{"formula": "Zn2TiMg", "sg": "P4/mmm", "case": "Hg_{Zn} defect, substitution level 1/16", "xc": "r2SCAN+D3(BJ)-ATM", "ΔE_sub [eV]": 0.19}
{"formula": "La3BiO6", "sg": "R-3", "case": "Br substituting for O (site 2 of 2), 1 in 24", "xc": "hybrid DFT (HSE06)", "ΔE_sub [eV]": 2.56}